DFT results

Br3 Ge2 I3 Sr1 (space group Cm, No. 8) was studied in rev-vdW-DF2, where its enthalpy of mixing ΔH_mix from the C2/m end members SrGe2Br6 and SrGe2I6 equals 1.546 meV/atom.